[HSE] V13Mo3 (Amm2): N(E) within ~0.4 eV of E_F = 1.061 states/eV per atom
[PET-OMat-S (machine-learned potential)] RuNi3Al4 (P4/mmm): compression modulus = 164 GPa
[OFR2] CuO2Br (R-3m): net magnetization = 0.21 Bohr magnetons per atom
[GFN1-xTB (tight binding)] SnC6Si (I-4): volume per atom = 8.4 Å³/atom
[MVS] ZrTiPdIn (P4mm), neutral Ti-on-In antisite, 32-atom cell: N(E) within ~0.4 eV of E_F = 1.035 states/eV per atom
[HSE] ZrCuSiAs-type LaZnAsO (P4/nmm): calculated largest energy gap near the Fermi level = 1.353 eV, calculated occupied-unoccupied gap = 1.353 eV; vs observed: optical gap 1.5 eV (direct allowed; weak absorption tail below 3 eV, assigned with bulk data and calculations, optical absorption)
[DD-r2SCANH] GeSi6 (R-3m), substitutional tin impurity at the germanium site, substituted fraction x = 1/8: calculated largest energy gap near the Fermi level = 1.034 eV, calculated occupied-unoccupied gap = 1.034 eV
[r2SCAN+SOC] TiCu2Al (Fm-3m), Si substituting for Al, 1 in 8: ΔE_sub = 0.64 eV
[HSE] ZrTiB4 (P6/mmm), (11-20) surface plane, 4.6 Å thick layer (remark: doubtful: it includes the strain energy of another functional's geometry): γ_surf = 3.88 J/m²
[r²SCAN] Rb2MnCu2Te4 (C2/m): lattice parameter along the a axis = 13.80 Å, b lattice parameter = 4.110 Å, c-axis length = 10.57 Å, mass per unit volume = 5.201 g/cm3, mean nearest-neighbour (NN) spacing = 2.847 Å, conventional-cell β = 113.2 °
[LDA] In5NP4 (R3m), (11-20) surface plane, 8.1 Å thick layer: calculated E_gap = 0.84 eV
[MS1] HfTi2Al2, slab cut parallel to the (100) plane, slab thickness of about 7 Å, indexed in the ordered cell, Al atoms nearest the surface replaced with Mg: near-E_F spin polarization = 8.03 %, largest atomic spin magnetic moment = 0.938 Bohr magnetons
[r²SCAN] Pd3AuCu (C2/c), (001) surface plane, 6.7 Å thick layer: γ_surf = 1.40 J/m²
[optPBE-vdW] GaPOS3 (P1), neutral phosphorus-on-gallium antisite, relative to the pure elements, supercell of 36 atoms (remark: doubtful: it includes the strain energy of another functional's geometry): ΔE_f = 2.85 eV
[r2SCAN+rVV10] Ba3Cr2S6 (R-3c), Cs substituting for Ba, 1 in 12 (remark: not the ground state): net magnetic moment of the simulation cell (spin only) = 23 Bohr magnetons, largest atomic spin magnetic moment = 2.958 Bohr magnetons
[LDA] RhAu2Zn3 (P4/mmm), (110) surface plane, 6.4 Å thick layer: work function = 4.93 eV
[LDA] AgOF (C2/m), (010) surface plane, 9.6 Å thick layer: valence band maximum below the vacuum level = 5.97 eV
[GGA-PBEsol] SrS3, (100) film, about 13 Å thick, with Se for the outermost S: calculated E_gap = 1.29 eV
[OFR2] LuPo (Fm-3m): N(E) within ~0.2 eV of E_F = 0.708 states/eV per atom, mean Fermi speed = 6.638 10⁵ m/s
[r²SCAN] La6Sn3O2 (I4/mmm), (101) surface plane, 4.8 Å thick layer: N(E) within ~0.2 eV of E_F = 1.035 states/eV per atom
[GGA-PBEsol] Ru3CoAl4 (I4/mmm), (100) surface, 10.4 Å film: work function = 4.84 eV
[HSE] SiGe5N8 (Pm), neutral Ge vacancy (site 3 of 5), 28-atom cell, from the pure elements (remark: doubtful: it includes the strain energy of another functional's geometry): ΔE_f = 9.75 eV
[r2SCAN+D3(BJ)] In5Bi2Te (Fmm2), neutral tellurium vacancy, periodic cell with 32 atoms: N(E) within ~0.4 eV of E_F = 0.449 states/eV per atom
[rVV10] Tl2ZrBr6 (R-3), free-standing 2D crystal, 2-layer: valence band maximum below the vacuum level = 6.73 eV